{"compound": "SnSi2O5", "space_group": "C2", "method": "r2SCAN+rVV10", "ΔH_f [eV atom⁻¹]": -2.6}
{"compound": "ZrMnSn", "space_group": "P4/nmm", "method": "r2SCAN", "mean atomic volume [Å³/atom]": 20}
{"compound": "Sc2S3 (discandium trisulfide)", "space_group": "R-3c", "system": "(0001)-oriented surface", "method": "r2SCAN", "IP [eV]": 7.5}
{"compound": "Y4FeAs4O", "space_group": "Pc", "method": "r2SCAN+rVV10", "density [g/cm³]": 5.68, "E_hull (compound itself excluded from the hull) [meV per atom]": 57, "atomization energy per atom [eV atom⁻¹]": 5.57, "N(E_F) [per eV per atom]": 0.16}
{"compound": "Zr6SnSi2", "space_group": "Pnnm", "method": "r2SCAN", "density [g/cm³]": 6.20, "E_hull (compound itself excluded from the hull) [meV per atom]": 194, "atomization energy per atom [eV atom⁻¹]": 5.75, "N(E_F) [per eV per atom]": 0.86}
{"compound": "LuOsPd", "space_group": "P-1", "method": "r2SCAN", "density [g/cm³]": 14.70, "E_hull (compound itself excluded from the hull) [meV per atom]": 89, "atomization energy per atom [eV atom⁻¹]": 6.11, "N(E_F) [per eV per atom]": 0.55}
{"compound": "Cu2MgO4", "space_group": "Fd-3m", "method": "r2SCAN", "mean atomic volume [Å³/atom]": 10}
{"compound": "BeSiAsP", "space_group": "Cc", "method": "diffusion Monte Carlo on cohesion (with LDA's fixed nodes, against r2SCAN)", "diffusion Monte Carlo correction to the cohesive energy [eV atom⁻¹]": -0.11}
{"compound": "Cs2SiF6 (cesium silicofluoride)", "space_group": "Fm-3m", "method": "diffusion Monte Carlo on cohesion (with LDA's fixed nodes)", "cohesive energy E_coh from diffusion quantum Monte Carlo [eV atom⁻¹]": 4.70}
{"compound": "BF3 (boron(III) fluoride)", "space_group": "P212121", "system": "gap: G0W0", "method": "G₀W₀@r2SCAN", "theoretical lowest direct QP bandgap (G0W0, before subtracting the exciton binding energy) [eV]": 14.61}
{"compound": "HoCoFeCl7", "space_group": "C2/m", "method": "r2SCAN+U+rVV10", "remark": "4f moments left out; the magnetic order is undecided", "net magnetic moment μ [μ_B/atom]": 0.0}
{"compound": "Co3RhIrPt", "space_group": "R3", "method": "r2SCAN", "mean atomic volume [Å³/atom]": 13}